First-principles data

A neutral native Nb interstitial (Nb_i) in NbMoN (space group #156) (supercell size: 27 atoms) was studied in DFT-r2SCAN, where its electronic density of states near the Fermi level (within about 0.4 eV) equals 0.491 states/eV per atom.

Within DFT-PBEsol, MoPd3 (space group I4/mmm) is found to have an electronic density of states near the Fermi level (within about 0.4 eV) of 0.774 states/eV per atom.

A neutral Ge vacancy in LaAl3Ge2 (space group P63/mmc) (48-atom cell) was studied in DFT-HSE06, where its electronic density of states near the Fermi level (within about 0.4 eV) equals 0.356 states/eV per atom.

Within AM05, Ca2PdCuAl4 (space group #38) is found to have an electronic density of states near the Fermi level (within about 0.4 eV) of 0.399 states/eV per atom.